Simulation summary

Within PBE+D3(BJ), ordered NbS1.5Se0.5 in P3m1 (under 1.5 GPa pressure) is found to have a density of states N(E) averaged over approximately E_F ± 0.2 eV of 0.874 states/eV per atom.